First-principles data

According to DFT (PBE), SnSe₂ in Fd-3m has a density ρ of 5.43 g/cm³, a decomposition energy (negative if stable) of 10 meV/atom and a cohesive energy E_c of 3.14 eV per atom. Experiment gives SnSe2 (P-3m1) a cohesive energy of 3.03 eV per atom (heats of formation). Experiment gives SnSe2 (trigonal, P-3m1) a density of 6.01 g/cm³.

According to r2SCAN+U, Fe₂(PO₄)Cl in Fddd has a density ρ of 3.74 g/cm³ and a decomposition energy (negative if stable) of 133 meV/atom.